amorphous Si3N4, surface groups: 4.3 NH2/nm² + 4.3 NH/nm², reaction [C2H3O2]* + HfCpCl3 → Cl* + [C2H3O2]Hf(C5H5)Cl2 (HfCpCl3 = trichloro(cyclopentadienyl)hafnium) at a full inhibitor layer of acetic acid (bound by AcOH + NH2* → C2H3O2* + NH3; 4.3 per nm²), less one molecule per cell,, 1.16 nm² cell, gas at 10 Pa
functional: transition-state theory on r2SCAN+rVV10
remark: not checked against measurements; its edge-sharing tetrahedra may be unusually reactive; one patch of a glass that a learned potential made; the slab has a lower form; with estimated vibrations
log10 of the prefactor of the reaction from the adsorbed state in s⁻¹ (250 °C): 13.1
log10 of the rate constant of the reaction from the adsorbed state in s⁻¹ (250 °C): -7.6

bare W(110), reaction [C4H12NSi]* + Mo(NMe2)4 → NMe2* + [C4H12NSi]Mo(NMe2)3* (Mo(NMe2)4 = tetrakis(dimethylamido)molybdenum) at a full inhibitor layer of bis(dimethylamino)dimethylsilane (bound by SiMe2(NMe2)2 → SiC4H12N* + C2H6N*; 1.3 per nm²), 1.48 nm² cell, gas at 10 Pa
functional: transition-state theory on r2SCAN+rVV10
remark: not checked against measurements; from a constrained structure, not a true saddle; with estimated vibrations
log10 of the prefactor of the reaction from the adsorbed state in s⁻¹ (250 °C): 8.6
log10 of the rate constant of the reaction from the adsorbed state in s⁻¹ (250 °C): -27.1

non-crystalline Al2O3 with 7.2 surface OH groups per square nanometer, reaction aniline → NHPh* + H* (by N-H scission), 1.11 nm² cell, gas at 10 Pa
functional: transition-state theory on r2SCAN+rVV10
remark: this method missed its lab check on sticking probabilities; one patch of a glass that a learned potential made; other bonds change too; the slab has a lower form; with estimated vibrations
log10 of the prefactor of the reaction from the adsorbed state in s⁻¹ (250 °C): 12.6
log10 of the rate constant of the reaction from the adsorbed state in s⁻¹ (250 °C): 1.1

non-crystalline SiO2 with 4.1 surface OH groups per square nanometer, reaction O-[C4H12NSi]* + WCl5 → O-WCl4* + [C4H12NSi]Cl at a full inhibitor layer of bis(dimethylamino)dimethylsilane (bound by SiMe2(NMe2)2 + H* → SiC4H12N* + C2H7N; 2.1 per nm²), less one molecule per cell,, 1.45 nm² cell, gas at 10 Pa
functional: transition-state theory on r2SCAN+rVV10
remark: not checked against measurements; one patch of a glass that a learned potential made; the reference layer relaxed to a lower form; the slab has a lower form; with estimated vibrations
log10 of the prefactor of the reaction from the adsorbed state in s⁻¹ (400 °C): 13.2
log10 of the rate constant of the reaction from the adsorbed state in s⁻¹ (400 °C): -3.9

bare TiN(100), reaction [C2H5O]* + Mo(PhEt)2 → [C2H5O]Mo(PhEt)* + PhEt (Mo(PhEt)2 = bis(ethylbenzene)molybdenum) at a full inhibitor layer of ethanol (bound by EtOH → C2H5O* + ½ H2; 6.7 per nm²), 1.78 nm² cell, gas at 10 Pa
functional: transition-state theory on r2SCAN+rVV10
remark: not checked against measurements; from a constrained structure, not a true saddle; its electronic state is in doubt; with estimated vibrations
log10 of the prefactor of the reaction from the adsorbed state in s⁻¹ (250 °C): 12.8
log10 of the rate constant of the reaction from the adsorbed state in s⁻¹ (250 °C): -18.5

Ge(100)-2×1:H, with a single H on every dimer atom, reaction Ge2H6 → GeH2(GeH3)* + H*, 1.28 nm² cell, gas at 10 Pa
functional: transition-state theory on r2SCAN+rVV10
remark: this method missed its lab check on sticking probabilities; with estimated vibrations
log10 of the prefactor of the reaction from the adsorbed state in s⁻¹ (250 °C): 13.2
log10 of the rate constant of the reaction from the adsorbed state in s⁻¹ (250 °C): -5.2

wurtzite CoO(0001) with 5.7 bridging OH per nm² (a model of native cobalt oxide), reaction MoCl5 → MoCl5* (between the inhibitors) at a full inhibitor layer of aniline (bound by aniline + OH* → C6H6N* + H2O; 3.6 per nm²), 1.40 nm² cell, gas at 10 Pa
functional: transition-state theory on r2SCAN+rVV10
remark: not checked against measurements; from a constrained structure, not a true saddle; its electronic state is in doubt; the adsorbed precursor is ionized, so this holds only at about one per cell; the top may be a constrained point on the way into the layer; with estimated vibrations
log10 of the prefactor of the reaction from the adsorbed state in s⁻¹ (400 °C): 12.5
log10 of the rate constant of the reaction from the adsorbed state in s⁻¹ (400 °C): 8.3

bare Ru(0001), reaction Hf(NMe2)4 → Hf(NMe2)3* + NMe2* (Hf(NMe2)4 = tetrakis(dimethylamido)hafnium) at a full inhibitor layer of CF3COOH (bound by CF3COOH → C2O2F3* + ½ H2; 6.3 per nm²), 1.57 nm² cell, gas at 10 Pa
functional: transition-state theory on r2SCAN+rVV10
remark: not checked against measurements; from a constrained structure, not a true saddle; the adsorbed precursor is ionized, so this holds only at about one per cell; the inhibitors move aside, over an unknown barrier; with estimated vibrations
log10 of the prefactor of the reaction from the adsorbed state in s⁻¹ (250 °C): 8.6
log10 of the rate constant of the reaction from the adsorbed state in s⁻¹ (250 °C): -46.6

bare (110) face of molybdenum, reaction [C5H4N]* + Ru(EtCp)2 → EtCp* + [C5H4N]Ru(EtCp)* (Ru(EtCp)2 = bis(ethylcyclopentadienyl)ruthenium) at a full inhibitor layer of pyridine (bound by pyridine → C5H4N* + ½ H2; 4.6 per nm²), less one molecule per cell,, 1.54 nm² cell, gas at 10 Pa
functional: transition-state theory on r2SCAN+rVV10
remark: not checked against measurements; from a constrained structure, not a true saddle; with estimated vibrations
log10 of the prefactor of the reaction from the adsorbed state in s⁻¹ (250 °C): 12.9
log10 of the rate constant of the reaction from the adsorbed state in s⁻¹ (250 °C): -20.5

amorphous HfO2 with 6.7 OH per nm², reaction HfI4 → HfI4* (between the inhibitors) at a full inhibitor layer of (dimethylamino)trimethylsilane (bound by SiMe3(NMe2) + H* → SiC3H9* + C2H7N; 2.5 per nm²), less one molecule per cell,, 1.19 nm² cell, gas at 10 Pa
functional: transition-state theory on r2SCAN+rVV10
remark: not checked against measurements; a higher saddle may lie on the way; a lower path may exist; from a constrained structure, not a true saddle; one patch of a glass that a learned potential made; the top may be a constrained point on the way into the layer; with estimated vibrations
log10 of the prefactor of the reaction from the adsorbed state in s⁻¹ (250 °C): 13.5
log10 of the rate constant of the reaction from the adsorbed state in s⁻¹ (250 °C): 4.9

bare (111) face of copper, reaction [C8H17S]* + Ru(tmm)(CO)3 → [C8H17S]Ru(tmm)(CO)2* + CO (Ru(tmm)(CO)3 = tricarbonyl(trimethylenemethane)ruthenium) at a full inhibitor layer of 1-octanethiol (bound by OctSH → C8H17S* + ½ H2; 6.1 per nm²), 1.48 nm² cell, gas at 10 Pa
functional: transition-state theory on r2SCAN+rVV10
remark: not checked against measurements; from a constrained structure, not a true saddle; with estimated vibrations
log10 of the prefactor of the reaction from the adsorbed state in s⁻¹ (250 °C): 13.0
log10 of the rate constant of the reaction from the adsorbed state in s⁻¹ (250 °C): -76.5

clean C54-TiSi2(001), reaction [CH3O]* + Ru(tmm)(CO)3 → [CH3O]Ru(tmm)(CO)2* + CO (Ru(tmm)(CO)3 = tricarbonyl(trimethylenemethane)ruthenium) at a full inhibitor layer of trimethoxy(propyl)silane (bound by Si(nPr)(OMe)3 → SiC5H13O2* + CH3O*; 1.3 per nm²), 1.57 nm² cell, gas at 10 Pa
functional: transition-state theory on r2SCAN+rVV10
remark: not checked against measurements; a higher saddle may lie on the way; a spectator ligand has slipped on or left its metal; an unconfirmed saddle; the slab has a lower form; with estimated vibrations
log10 of the prefactor of the reaction from the adsorbed state in s⁻¹ (250 °C): 13.1
log10 of the rate constant of the reaction from the adsorbed state in s⁻¹ (250 °C): 2.3